DFT results

AlOs4TaTiSc(112) surface [P4/mmm] by r2SCAN meta-GGA -> surface energy γ 2.85 J m-2
HoGaO3 [P63cm] by r2SCAN meta-GGA -> bulk modulus K 181 GPa
Cd2GeTeSe3 [P1] by r2SCAN+rVV10 -> magnetization M 0.00 Bohr magnetons per atom
W2Sb4O13 [P1] by r2SCAN+U -> heat of formation -1.75 eV per atom
Al2MnTi [P4/mmm] by r2SCAN meta-GGA (remark: the magnetic order is undecided) -> max. atomic moment 3.15 μ_B, saturation magnetic polarisation J_s 0.60 T, magnitude of the spin polarisation of the Fermi-level density of states 30 %, FM stabilisation energy against the most favourable competing order 1 meV per magnetic atom
LiGe10MoTe8Se4 [P3m1] by HSE06 hybrid DFT -> theoretical band gap 0.48 eV
GdY2Sc3O12 [Cm] by PBE0 (remark: the magnetic order is undecided) -> max. atomic moment 6.84 μ_B, saturation magnetic polarisation J_s 0.38 T, FM stabilisation energy against the most favourable competing order 0.0 meV per magnetic atom
V4HfLu3O12 [P21/m] by r2SCAN meta-GGA -> bulk modulus K 199 GPa